DFT results

Compound & Symmetry & System & Functional & Remark & Result & measured \\
\hline
NiCuIn & P3m1 & - & DFT (PBE) & - & heat of formation 0.05 eV/atom & - \\
ordered Cd$_{0.2}$Zn$_{0.8}$S(100) surface & I-4m2 & 5.9 Å slab & DFT (PBE) & - & conduction band minimum below the vacuum level 3.84 eV & - \\
SrCaZn$_4$P$_4$(010) surface & C2/m & 6.0 Å slab & r2SCAN meta-GGA & - & conduction band minimum below the vacuum level 3.11 eV & - \\
rock-salt LiBr & Fm-3m & (001) surface, 8.3 Å film & r2SCAN meta-GGA & - & avg. NN distance r$_{NN}$ 2.673 Å; height difference between the highest and lowest nuclei in the film 5.578 Å; minimum distance between any two atoms 2.601 Å & - \\
VCoSi(110) surface & F-43m & 3.8 Å slab & DFT (PBEsol) & doubtful: it includes the strain energy of another functional's geometry & surface formation energy 2.80 J m-2 & - \\
AlGaMgS$_4$ & R3m & two-dimensional crystal, 2L & PBE+D3(BJ) & - & energy of cleavage 0.93 J m-2 & - \\
CdSb(001) surface & Pbca & 8.5 Å slab & revPBE & - & conduction band minimum below the vacuum level 3.63 eV & - \\
GeHfSiO$_6$ & P1 & - & DFT (PBEsol) & doubtful & hole effective mass m$_h$* harmonically averaged over directions 4.517 m0 & - \\
NaMo$_3$Se$_3$ & P6$_3$/m & - & MACE-MPA-0+D3(BJ) (machine-learned potential) & - & heat of formation -0.62 eV/atom & - \\
Sb$_2$S$_3$ & C2/m & two-dimensional crystal, 3L & RPBE+D3 & - & calculated lowest direct band-gap energy E$_{dir}$ 0.903 eV & bulk Sb2S3 (Pnma): smallest direct gap 1.72 eV (single crystal, direct, optical absorption) \\
Bi$_4$Sb$_4$Te$_{11}$Se & Pm & - & HSE06 hybrid DFT & doubtful: it includes the strain energy of another functional's geometry & ΔE$_{mix}$ vs. C2/m BiSbTe$_3$ and C2/m BiSbSe$_3$ 7.798 meV atom⁻¹ & - \\
Ga$_2$Al$_5$P$_2$As$_5$ & Cm & - & DFT (PBE) & - & unit cell dimension a 6.946 Å; b-axis length 4.010 Å; length of lattice vector c 23.03 Å & - \\
bct In(100) surface & - & 10.1 Å slab & WC & doubtful & electronic DOS in a window of about ±0.2 eV centered on the Fermi energy 0.558 states/eV per atom & - \\
SnGeS$_2$Se$_2$ & Cm & - & PBE+D3(BJ) & - & average interlayer distance d 5.883 Å & - \\
RuNiSnSi(100) surface & Pmn2$_1$ & 5.5 Å slab & DFT (PBE) & - & avg. NN distance r$_{NN}$ 2.358 Å; height difference between the highest and lowest nuclei in the film 3.907 Å; minimum distance between any two atoms 2.237 Å & - \\
CdZn$_2$O$_3$ & P3m1 & - & DFT (PBE) & - & unit cell dimension a 3.368 Å; length of lattice vector c 8.444 Å & - \\